Calculated properties

At the r2SCAN meta-GGA level, the 11 non-hydroxyl O atoms (those within 4 Å of the defect) at interstitial H (charge -1; as a hydroxyl; nearest metals In at 2.6 Å, Ga at 2.7 Å, In at 2.8 Å, Ga at 2.8 Å and In at 2.8 Å) in amorphous 2:2:1 indium-gallium-zinc oxide (remark: not checked against measurements; a learned potential made the glass; metals trap two of the electrons, and in HSE06 such forms are almost never as stable as charge +1; includes a lasting rearrangement of the glass; without the cell's charged background, about 0.2 eV higher per unit of positive charge) shows a mean initial-state chemical shift in O 1s binding energy with respect to the same sites in the defect-free host of -0.10 eV.

At the r2SCAN meta-GGA level, the 13 O atoms (those within 4 Å of the defect) at an O vacancy holding one H (charge -1; as H on metal; the missing O was bonded to 1 In and 2 Ga; nearest metals In at 1.7 Å, Ga at 1.9 Å, Ga at 1.9 Å, Ga at 3.2 Å and Ga at 3.6 Å) in amorphous In-Ga-Zn oxide (In:Ga:Zn = 1:4:1) (remark: not checked against measurements; a learned potential made the glass; metals trap two of the electrons, and in HSE06 such forms are almost never as stable as charge +1; without the cell's charged background, about 0.2 eV higher per unit of positive charge) shows a mean initial-state chemical shift in O 1s binding energy with respect to the same sites in the defect-free host of -0.09 eV.

At the PBEsol on HSE06 geometries level, the model's 24 O atoms bonded to two Si in the amorphous SiO2 on the channel's upper face in a stack of HfO2/SiO2 on Si0.5Ge0.5(001) strained to Si (remark: atoms' shifts narrowly missed their lab check; one small model of the interface; the alloy is an ordered stand-in) shows an average initial-state O 1s BE shift vs. the mean BE inside a-SiO2 on the channel's top face of 0.00 eV, a minimum initial-state ΔBE(O 1s) vs. the interior average of the amorphous SiO2 on top of the channel of -0.24 eV and an O 1s initial-state CLS, maximum (ref. mean line inside a-SiO2 on top channel face) of 0.41 eV.

At the r2SCAN meta-GGA level, the 13 O atoms (those within 4 Å of the defect) at an O vacancy (charge +2; the missing O was bonded to 1 In, 2 Ga and 1 Zn; nearest metals In at 1.9 Å, Ga at 2.2 Å, Zn at 2.2 Å, Ga at 2.3 Å and Zn at 2.9 Å) in amorphous 2:1:1 indium-gallium-zinc oxide (remark: not checked against measurements; a learned potential made the glass; without the cell's charged background, about 0.2 eV higher per unit of positive charge) shows a mean initial-state chemical shift in O 1s binding energy with respect to the same sites in the defect-free host of 0.28 eV.

According to r2SCAN meta-GGA, the 12 O atoms (those within 4 Å of the defect) at an O vacancy (charge +2; the missing O was bonded to 1 In, 1 Ga and 2 Zn; nearest metals Zn at 2.2 Å, Zn at 2.4 Å, Ga at 2.5 Å, In at 2.6 Å and Ga at 3.5 Å) in InGaZnO4 (amorphous) (remark: not checked against measurements; a learned potential made the glass; without the cell's charged background, about 0.2 eV higher per unit of positive charge) has a mean initial-state chemical shift in O 1s binding energy with respect to the same sites in the defect-free host of 0.18 eV.

According to r2SCAN meta-GGA, the 90 O atoms in amorphous 2:1:3 indium-gallium-zinc oxide (defect-free quenched configuration #5) (remark: not checked against measurements; a learned potential made the glass) has a mean O 1s core-level binding-energy shift in the initial-state approximation for the 3 sites coordinated by 2 Ga and 1 Zn, referenced to the mean of all O sites of 0.07 eV, a mean O 1s core-level binding-energy shift in the initial-state approximation for the 9 sites coordinated by 1 Ga and 3 Zn, referenced to the mean of all O sites of 0.29 eV, a mean O 1s core-level binding-energy shift in the initial-state approximation for the 4 sites coordinated by 2 In and 1 Ga, referenced to the mean of all O sites of -0.21 eV, a mean initial-state O 1s BE shift from the all-site mean for the 8 sites with 2 In, 1 Ga and 1 Zn nearest neighbours of 0.31 eV, a mean O 1s core-level binding-energy shift in the initial-state approximation for the 3 sites coordinated by 2 In and 1 Zn, referenced to the mean of all O sites of -0.28 eV and a mean O 1s core-level binding-energy shift in the initial-state approximation for the 12 sites coordinated by 2 In and 2 Zn, referenced to the mean of all O sites of -0.09 eV.

At the r2SCAN meta-GGA level, the 12 non-hydroxyl O atoms (those within 4 Å of the defect) at interstitial H (charge -1; as a hydroxyl; nearest metals Zn at 2.2 Å, Ga at 2.2 Å, In at 2.7 Å, Zn at 2.8 Å and Ga at 3.1 Å) in amorphous 1:2:1 indium-gallium-zinc oxide (remark: not checked against measurements; a learned potential made the glass; metals trap two of the electrons, and in HSE06 such forms are almost never as stable as charge +1; without the cell's charged background, about 0.2 eV higher per unit of positive charge) shows a mean initial-state chemical shift in O 1s binding energy with respect to the same sites in the defect-free host of 0.00 eV.

According to r2SCAN meta-GGA, the 17 O atoms (those within 4 Å of the defect) at an O vacancy holding one H (charge -1; as H on metal; the missing O was bonded to 3 In; nearest metals In at 1.7 Å, In at 1.9 Å, In at 2.2 Å, In at 3.3 Å and In at 3.7 Å) in In2O3 (amorphous) (remark: not checked against measurements; a learned potential made the glass; the structure isn't a minimum in HSE06; it may ionize in a larger cell; metals trap two of the electrons, and in HSE06 such forms are almost never as stable as charge +1; without the cell's charged background, about 0.2 eV higher per unit of positive charge) has a mean initial-state chemical shift in O 1s binding energy with respect to the same sites in the defect-free host of -0.06 eV.

According to r2SCAN meta-GGA, the 12 non-hydroxyl O atoms (those within 4 Å of the defect) at interstitial H (charge +1; as a hydroxyl; nearest metals Zn at 2.3 Å, Ga at 2.4 Å, Zn at 2.5 Å, Ga at 2.6 Å and Zn at 3.1 Å) in amorphous 1:1:4 indium-gallium-zinc oxide (remark: not checked against measurements; a learned potential made the glass; includes a lasting rearrangement of the glass; without the cell's charged background, about 0.2 eV higher per unit of positive charge) has a mean initial-state chemical shift in O 1s binding energy with respect to the same sites in the defect-free host of 0.05 eV.

At the r2SCAN meta-GGA level, the 12 non-hydroxyl O atoms (those within 4 Å of the defect) at interstitial H (charge -1; as a hydroxyl; nearest metals Zn at 2.4 Å, Zn at 2.4 Å, In at 2.6 Å, In at 2.7 Å and Ga at 3.1 Å) in amorphous 5:1:6 indium-gallium-zinc oxide (remark: not checked against measurements; a learned potential made the glass; it may ionize in a larger cell; metals trap two of the electrons, and in HSE06 such forms are almost never as stable as charge +1; without the cell's charged background, about 0.2 eV higher per unit of positive charge) shows a mean initial-state chemical shift in O 1s binding energy with respect to the same sites in the defect-free host of -0.08 eV.

At the r2SCAN meta-GGA level, the 9 non-hydroxyl O atoms (those within 4 Å of the defect) at interstitial H (charge +1; as a hydroxyl; nearest metals In at 2.4 Å, In at 2.6 Å, In at 2.7 Å, In at 2.8 Å and In at 3.1 Å) in amorphous 10:1:1 indium-gallium-zinc oxide (remark: not checked against measurements; a learned potential made the glass; without the cell's charged background, about 0.2 eV higher per unit of positive charge) shows a mean initial-state chemical shift in O 1s binding energy with respect to the same sites in the defect-free host of 0.08 eV.

At the r2SCAN meta-GGA level, the 12 O atoms (those within 4 Å of the defect) at an O vacancy (charge 0; the missing O was bonded to 3 Ga; nearest metals Ga at 1.3 Å, Ga at 1.8 Å, Ga at 2.9 Å, Zn at 3.4 Å and Ga at 3.5 Å) in gallium zinc oxide (amorphous, 2 Ga per 1 Zn) (remark: not checked against measurements; a learned potential made the glass; includes a lasting rearrangement of the glass) shows a mean initial-state chemical shift in O 1s binding energy with respect to the same sites in the defect-free host of -0.07 eV.

At the r2SCAN meta-GGA level, the 15 O atoms (those within 4 Å of the defect) at an O vacancy holding one H (charge +1; as H on metal; the missing O was bonded to 1 In, 2 Ga and 1 Zn; nearest metals Ga at 1.9 Å, In at 2.4 Å, Zn at 2.5 Å, Ga at 2.6 Å and Ga at 3.5 Å) in amorphous 3:2:1 indium-gallium-zinc oxide (remark: not checked against measurements; a learned potential made the glass; without the cell's charged background, about 0.2 eV higher per unit of positive charge) shows a mean initial-state chemical shift in O 1s binding energy with respect to the same sites in the defect-free host of 0.15 eV.

According to r2SCAN meta-GGA, the 14 O atoms (those within 4 Å of the defect) at an O vacancy holding one H (charge +1; as H on metal; the missing O was bonded to 1 In and 2 Ga; nearest metals Ga at 1.6 Å, Ga at 2.0 Å, In at 2.5 Å, Ga at 3.3 Å and Ga at 3.6 Å) in indium gallium oxide (amorphous, 1 In per 5 Ga) (remark: not checked against measurements; a learned potential made the glass; without the cell's charged background, about 0.2 eV higher per unit of positive charge) has a mean initial-state chemical shift in O 1s binding energy with respect to the same sites in the defect-free host of 0.21 eV.

At the r2SCAN meta-GGA level, the 13 O atoms (those within 4 Å of the defect) at an O vacancy holding one H (charge +1; as H on metal; the missing O was bonded to 2 In and 1 Ga; nearest metals Ga at 1.9 Å, In at 2.1 Å, In at 2.7 Å, In at 3.3 Å and In at 3.5 Å) in indium gallium oxide (amorphous, 2 In per 1 Ga) (remark: not checked against measurements; a learned potential made the glass; without the cell's charged background, about 0.2 eV higher per unit of positive charge) shows a mean initial-state chemical shift in O 1s binding energy with respect to the same sites in the defect-free host of 0.15 eV.

At the r2SCAN meta-GGA level, the 13 O atoms (those within 4 Å of the defect) at an O vacancy (charge 0; the missing O was bonded to 1 In and 2 Zn; nearest metals Zn at 1.7 Å, In at 1.8 Å, Zn at 2.4 Å, In at 3.5 Å and In at 3.5 Å) in indium zinc oxide (amorphous, 2 In per 1 Zn) (remark: not checked against measurements; a learned potential made the glass; includes a lasting rearrangement of the glass) shows a mean initial-state chemical shift in O 1s binding energy with respect to the same sites in the defect-free host of 0.06 eV.

At the r2SCAN meta-GGA level, the 19 O atoms (those within 4 Å of the defect) at an O vacancy holding two H (charge 0; as two H on metals; the missing O was bonded to 3 Ga; nearest metals Ga at 1.9 Å, Ga at 2.2 Å, Ga at 2.6 Å, Ga at 2.7 Å and Ga at 2.9 Å) in Ga2O3 (amorphous) (remark: not checked against measurements; a learned potential made the glass) shows a mean initial-state chemical shift in O 1s binding energy with respect to the same sites in the defect-free host of -0.01 eV.

At the r2SCAN meta-GGA level, the 17 O atoms (those within 4 Å of the defect) at an O vacancy holding two H (charge 0; as two H on metals; the missing O was bonded to 1 In and 3 Zn; nearest metals Zn at 1.8 Å, In at 1.8 Å, Zn at 2.2 Å, Zn at 2.7 Å and In at 3.2 Å) in indium zinc oxide (amorphous, 1 In per 2 Zn) (remark: not checked against measurements; a learned potential made the glass) shows a mean initial-state chemical shift in O 1s binding energy with respect to the same sites in the defect-free host of -0.09 eV.

According to r2SCAN meta-GGA, the 14 O atoms (those within 4 Å of the defect) at an O vacancy holding one H (charge +1; as H on metal; the missing O was bonded to 1 In and 3 Zn; nearest metals Zn at 2.0 Å, Zn at 2.2 Å, In at 2.6 Å, Zn at 2.7 Å and Zn at 3.2 Å) in indium zinc oxide (amorphous, 1 In per 5 Zn) (remark: not checked against measurements; a learned potential made the glass; without the cell's charged background, about 0.2 eV higher per unit of positive charge) has a mean initial-state chemical shift in O 1s binding energy with respect to the same sites in the defect-free host of 0.13 eV.

According to r2SCAN meta-GGA, the 17 O atoms (those within 4 Å of the defect) at an O vacancy holding two H (charge 0; as two H on metals; the missing O was bonded to 2 In and 2 Ga; nearest metals Ga at 2.2 Å, Ga at 2.2 Å, In at 2.3 Å, In at 2.8 Å and In at 3.4 Å) in indium gallium oxide (amorphous, 1 In per 1 Ga) (remark: not checked against measurements; a learned potential made the glass) has a mean initial-state chemical shift in O 1s binding energy with respect to the same sites in the defect-free host of 0.02 eV.

According to r2SCAN meta-GGA, the 13 O atoms (those within 4 Å of the defect) at an O vacancy (charge +2; the missing O was bonded to 2 Ga and 1 Zn; nearest metals Ga at 2.1 Å, Ga at 2.5 Å, Zn at 2.6 Å, Ga at 2.9 Å and Ga at 3.3 Å) in gallium zinc oxide (amorphous, 5 Ga per 1 Zn) (remark: not checked against measurements; a learned potential made the glass; includes a lasting rearrangement of the glass; without the cell's charged background, about 0.2 eV higher per unit of positive charge) has a mean initial-state chemical shift in O 1s binding energy with respect to the same sites in the defect-free host of 0.03 eV.

At the r2SCAN meta-GGA level, the 11 O atoms (those within 4 Å of the defect) at interstitial H (charge -1; as H on metal; nearest metals In at 1.9 Å, In at 2.0 Å, In at 2.9 Å, Zn at 3.1 Å and Zn at 3.4 Å) in indium zinc oxide (amorphous, 5 In per 1 Zn) (remark: not checked against measurements; a learned potential made the glass; usually not the lowest form at this charge; without the cell's charged background, about 0.2 eV higher per unit of positive charge) shows a mean initial-state chemical shift in O 1s binding energy with respect to the same sites in the defect-free host of -0.11 eV.

According to PBEsol on HSE06 geometries, the model's 5 O atoms bonded to three Al and one Zn in the amorphous Al2O3 in a stack of amorphous Al2O3/amorphous InGaZn4O7 heterostructure (remark: atoms' shifts narrowly missed their lab check; one small model of the interface) has an average initial-state binding-energy shift ΔEB of the O 1s level from its mean in the interior of the amorphous Al2O3 of 0.26 eV, a lower end of the range of initial-state O 1s binding energy shifts from the average line inside the amorphous Al2O3 of -0.05 eV and an O 1s ΔBE_max (initial state, vs. a-Al2O3 interior mean) of 0.55 eV.

According to r2SCAN meta-GGA, the 10 non-hydroxyl O atoms (those within 4 Å of the defect) at interstitial H (charge -1; as a hydroxyl; nearest metals Ga at 2.3 Å, Zn at 2.5 Å, Ga at 2.5 Å, Ga at 2.8 Å and Zn at 3.0 Å) in amorphous 1:1:2 indium-gallium-zinc oxide (remark: not checked against measurements; a learned potential made the glass; metals trap two of the electrons, and in HSE06 such forms are almost never as stable as charge +1; includes a lasting rearrangement of the glass; without the cell's charged background, about 0.2 eV higher per unit of positive charge) has a mean initial-state chemical shift in O 1s binding energy with respect to the same sites in the defect-free host of -0.27 eV.

At the r2SCAN meta-GGA level, the 12 O atoms (those within 4 Å of the defect) at an O vacancy (charge +2; the missing O was bonded to 1 In, 1 Ga and 1 Zn; nearest metals Ga at 1.8 Å, Zn at 2.1 Å, In at 2.4 Å, Zn at 3.3 Å and In at 3.4 Å) in amorphous 5:1:3 indium-gallium-zinc oxide (remark: not checked against measurements; a learned potential made the glass; without the cell's charged background, about 0.2 eV higher per unit of positive charge) shows a mean initial-state chemical shift in O 1s binding energy with respect to the same sites in the defect-free host of 0.04 eV.

According to r2SCAN meta-GGA, the 13 non-hydroxyl O atoms (those within 4 Å of the defect) at interstitial H (charge +1; as a hydroxyl; nearest metals Ga at 2.5 Å, In at 2.5 Å, In at 2.6 Å, In at 2.6 Å and In at 3.1 Å) in indium gallium oxide (amorphous, 3 In per 1 Ga) (remark: not checked against measurements; a learned potential made the glass; without the cell's charged background, about 0.2 eV higher per unit of positive charge) has a mean initial-state chemical shift in O 1s binding energy with respect to the same sites in the defect-free host of 0.00 eV.

At the r2SCAN meta-GGA level, the 11 O atoms (those within 4 Å of the defect) at an O vacancy (charge +2; the missing O was bonded to 3 In; nearest metals In at 2.2 Å, In at 2.5 Å, In at 3.1 Å, Ga at 3.5 Å and In at 3.5 Å) in amorphous In-Ga-Zn oxide (In:Ga:Zn = 3:1:1) (remark: not checked against measurements; a learned potential made the glass; without the cell's charged background, about 0.2 eV higher per unit of positive charge) shows a mean initial-state chemical shift in O 1s binding energy with respect to the same sites in the defect-free host of 0.26 eV.

At the r2SCAN meta-GGA level, the 14 O atoms (those within 4 Å of the defect) at an O vacancy holding one H (charge -1; as H on metal; the missing O was bonded to 1 Ga and 3 Zn; nearest metals Zn at 1.7 Å, Zn at 1.9 Å, Ga at 2.2 Å, Zn at 2.6 Å and Ga at 3.2 Å) in gallium zinc oxide (amorphous, 1 Ga per 1 Zn) (remark: not checked against measurements; a learned potential made the glass; metals trap two of the electrons; without the cell's charged background, about 0.2 eV higher per unit of positive charge) shows a mean initial-state chemical shift in O 1s binding energy with respect to the same sites in the defect-free host of -0.25 eV.